Calculations on Bi substituting for W at a ⟨100⟩ edge dislocation in W (Im-3m) (b = ⟨100⟩, line direction ⟨011⟩, slip plane (011), defect spacing of 8.9 Å along the line) with DFT (PBEsol) yield a shortest interatomic distance to Bi at the core of 2.68 Å, a net charge of Bi at the dislocation core from Löwdin population analysis of -0.06 e, a separation between the most favourable binding site and the centre of the dislocation core of 1.5 Å and an excess Voronoi volume of the lowest-energy site, evaluated in the undecorated dislocation core of 24.5 %.